First-principles data

r²SCAN run on monoclinic hafnium oxide, Na_Hf center, charge state -3 finished: off-centre shift of sodium relative to the lattice site = 0.06 Å
r²SCAN run on 4H-silicon carbide [P6_3mc], Na_Si center, 4H structure, k site of the Si sublattice, defect charge -3 finished: off-centre shift of sodium relative to the lattice site = 0.01 Å